Simulation summary

Compound & Symmetry & Case & Method & Remark & ¹⁸³W Fermi contact coupling a$_{iso}$ [MHz] \\
\hline
ordered Hf$_{0.5}$Zr$_{0.5}$O$_{2}$ & Pc & gallium substituting for hafnium complexed with tungsten substituting for hafnium, polar orthorhombic phase, Hf and Zr in alternate (001) planes, charge 0, spin 1/2, about C1 symmetry, nucleus: W with 7 O at 1.89 to 2.28 Å, part of the defect and with the most spin & PBEsol on HSE06 geometries & transition-metal guests' couplings missed their lab check; much of the isotropic part may be the PAW potential's error; the PAW potential made test molecules' isotropic parts too large; the orbital term is left out, and may be large; the isotropic part lacks core polarization & -111 \\